Computed values

Formula & Space group & Case & Functional & Separation between the phosphorus atom and each of its 4 nearest nitrogen atoms [Å] & Spring constant along the P–N axis for each of the 4 nearest N atoms [eV/Å²] \\
\hline
wurtzite InN & P63mc & P on In's site, charge +2 & r²SCAN & 1.71 & 10.1 \\
BN & F-43m & P on B's site, charge +2 & r²SCAN & 1.62 & 24.2 \\